{"formula": "MgCdZnP2", "sg": "P3m1", "xc": "r2SCAN+rVV10", "formation energy per atom [eV atom⁻¹]": -0.39}
{"formula": "CdI2-type titanium(IV) telluride", "xc": "optB86b-vdW", "formation energy per atom [eV atom⁻¹]": -0.71, "measured": "formation enthalpy = -50.9 kcal/mol, or -0.736 eV/atom"}
{"formula": "hexagonal calcium scandium boride (CaScB4)", "sg": "P6/mmm", "xc": "r²SCAN", "formation energy per atom [eV atom⁻¹]": -0.57}
{"formula": "monoclinic Si2As2O7", "sg": "C2", "xc": "r²SCAN", "formation energy per atom [eV atom⁻¹]": -2.17}